crystal	space group	method	result
GaZn6	R-3, #148	DFT (r2SCAN)	volumetric mass density 6.94 g cm⁻³
GeRuTa	P-6m2, #187	DFT (r2SCAN)	DOS at the Fermi level (SOC included) 0.47 per eV per atom
FeRu2Zr3	P4/mmm, #123	DFT (r2SCAN)	volume 17.0 Å^3/atom
CaPdCu2Ga4	R-3m	DFT (r2SCAN)	plasma energy ħω_p 5.71 eV; Fermi velocity v_F (rms) 8.35 ×10⁵ m/s; ρ·λ 13.2 ×10⁻¹⁶ Ω m²; lowest plasma frequency ω_p 1.51 eV; highest plasma frequency ω_p in any direction 6.91 eV; ρλ product along the best axis 9.16 ×10⁻¹⁶ Ω m²